Ag12Bi3Sn (P4/mmm, tetragonal) / PET-OMat-S (machine-learned potential) / bulk modulus B 69 GPa
PtSi2 (Pnnm) / PBEsol / volume per atom 15.8 Å³/atom
ordered Hg0.5Mg0.5Se (Cmc21, orthorhombic), lattice fixed to that of CdMgSe2 / r2SCAN / orientationally averaged effective hole mass (harmonic average) 0.558 m_e
In3PSb2 (P4/mmm, tetragonal) / RPA@r2SCAN / formation energy per atom 0.16 eV atom⁻¹
ordered GeS1.5Te0.5, two-dimensional crystal, in-plane εxx = εyy = -0.8% / r2SCAN (remark: doubtful) / strain energy per atom 1.882 meV per atom
litharge (lead monoxide), uniaxial strain ε = +1% along [110] / r2SCAN+rVV10 / lattice parameter along the a axis 3.999 Å / c-axis lattice parameter 4.969 Å / density ρ 9.327 g/cc / mean nearest-neighbor separation 2.320 Å / minimum first-shell coordination distance d_min of Pb 2.320 Å / longest Pb bond length in the first coordination shell 2.320 Å [measured: unstrained PbO (red, tetragonal (litharge), P4/nmm): density = 9.35 g/cm³ (303 K, X-ray); unstrained PbO (tP4, P4/nmm): a = 3.97 Å]
LuSF (R-3m, rhombohedral), +2.25% shear, axes [0001] and [11-20] / DD-PBE0 / calculated energy band gap 3.82 eV
HfVBr6 (P-31m, trigonal), ↑↑ spin arrangement / rev-vdW-DF2 / maximum local spin moment 2.459 μ_B
Co2Ir2NiAg (Amm2, orthorhombic) / PBEsol / average DOS within approximately ±0.2 eV of the Fermi level 1.424 states/eV per atom / spin polarisation near the Fermi level -15.20 % / maximum local spin moment 1.558 μ_B
Hf2Co6B (Fm-3m, cubic), (001) plane strained biaxially by +0.75% / SCAN / total magnetic moment per atom 0.32 μ_B/atom
Pd6AgAl2 (Fmmm, orthorhombic) / r2SCAN / average DOS within approximately ±0.2 eV of the Fermi level 0.328 states/eV per atom
Sc4Pd5In (P4/mmm, tetragonal) / HSE06 / formation energy per atom -1.00 eV atom⁻¹
ZrNbO4 (I-4m2, tetragonal) / SevenNet-l3i5 (machine-learned potential) / bulk modulus B 169 GPa
C12H24N2S2 (P-1, triclinic) / HISS / calculated energy band gap 3.38 eV
BaCaMnO4 (I4mm, tetragonal), uniaxial strain ε = +1% along [001] / r2SCAN / maximum local spin moment 2.562 μ_B
Pd3Co (P63/mmc), +1.5% biaxial strain in the (0001) plane / mBEEF / total magnetic moment per atom 0.78 μ_B/atom [measured: unstrained Pd3Co (phase not stated): saturation moment per atom = 0.84 μB]